Simulation summary

[PBE0-D3(BJ)] gas-phase reaction RuO3 → RuO + O2 (remark: not checked against measurements; spin-orbit coupling is treated only roughly): enthalpy of reaction at 298 K = 381.7 kJ/mol, Δ_rS(298 K, 1 bar) = 156 J/(mol K)